First-principles data

| crystal | space group | functional | cell parameter a [angstrom] | lattice parameter b [angstrom] | lattice parameter c [angstrom] | mass per unit volume [g/cm³] | mean distance to the closest neighbouring atom [angstrom] | interaxial angle β in the conventional cell [deg] |
|---|---|---|---|---|---|---|---|---|
| In4GaP3As2 | Cm | DFT (PBEsol) | 21.56 | 4.152 | 5.881 | 5.059 | 2.491 | 105.8 |